Calculated properties

Q: What does CCSD(T)//ωB97X-D3(BJ) give for the gas-phase dissociative ionization e⁻ + YCl3(SMe2) → YCl3 + Me2S⁺ + 2 e⁻ (remark: not checked against measurements)?
A: The 0 K thermochemical limit for the reaction is 9.94 eV.